DFT results

- Na2TiN2 in P-3m1: DFT-r2SCAN formation energy per atom -0.74 eV per atom
- lanthanum vanadium manganese phosphide (LaVMnP$_2$) in No. 119: SCAN+rVV10 (remark: doubtful: it includes the strain energy of another functional's geometry) formation energy per atom -1.06 eV per atom
- Nb-W-Co-Cu compound NbWCoCu in No. 25: DFT-r2SCAN formation energy per atom 0.20 eV per atom
- Nb$_3$Si$_5$C$_8$ in No. 156: SevenNet-l3i5 (machine-learned potential) formation energy per atom -0.02 eV per atom
- Ca-La-Ga-Sn compound CaLaGaSn in No. 38: DFT-PBEsol formation energy per atom -0.68 eV per atom
- Mg-V-Rh compound MgVRh$_2$ in No. 225: RPA@PBEsol (remark: doubtful: it includes the strain energy of another functional's geometry) formation energy per atom -0.44 eV per atom
- FeNi5Al in P4/mmm: DFT (LDA) (remark: not the ground state; doubtful: it includes the strain energy of another functional's geometry) formation energy per atom 0.00 eV per atom
- Rh-Pd compound Rh$_2$Pd$_7$ in No. 69: DFT-HSE06 (remark: doubtful) formation energy per atom -0.06 eV per atom
- Ti-Ru-Ni-Al compound Ti$_3$Ru$_4$Ni$_2$Al$_3$ in No. 156: LAK (remark: doubtful: it includes the strain energy of another functional's geometry) formation energy per atom -0.81 eV per atom
- Ca$_2$Zn$_6$SiGe in No. 38: optB88-vdW (remark: doubtful: it includes the strain energy of another functional's geometry) formation energy per atom -0.36 eV per atom
- chromium tantalum vanadium boride (CrTa$_4$VB$_6$) in No. 10: MACE-MPA-0 (machine-learned potential) formation energy per atom -0.50 eV per atom
- Y-Pd-Ga compound Y$_3$Pd$_2$Ga$_7$ in No. 166: DFT-r2SCAN formation energy per atom -0.72 eV per atom
- PdRh$_3$Ni$_4$As$_2$P$_2$ in No. 1: DFT-PBEsol formation energy per atom -0.55 eV per atom
- zirconium iron boride (ZrFe$_5$B$_2$) in No. 71, spin-polarized, FM: DFT (LDA) formation energy per atom -0.41 eV per atom
- La-Pt-In compound La$_2$Pt$_2$In in No. 127: DFT-r2SCAN formation energy per atom -1.17 eV per atom
- cadmium molybdenum tungsten oxide (Cd$_2$MoWO$_8$) in No. 82: TPSS (remark: doubtful: it includes the strain energy of another functional's geometry) formation energy per atom -1.72 eV per atom